{"formula": "H adatom on Si-precovered (6.1 per nm²), Si-terminated CoSi2(111)", "case": "1.49 nm² surface supercell", "xc": "rev-vdW-DF2", "remark": "the surface itself rearranges", "minimum adsorbate–surface H–Si distance [Å]": 1.50}